[rMGGAC] Fe6AlGaSi4 (I4/mmm), +3% uniaxial strain along [001], other dimensions held: average DOS within approximately ±0.4 eV of the Fermi level = 0.537 states/eV per atom
[PET-OMat-S (machine-learned potential)] BaAu2In (R-3m): E_form = -0.58 eV per atom